We ran DFT (r2SCAN) on Al6Mn (space group Cmcm) (under uniaxial strain of -1.6% in the [010] direction) and found that its volume is 15 Å³/atom.
We ran TPSS on BaCa2NP (space group P4/mmm) (at 6 GPa) and found that its volume is 23 Å³/atom.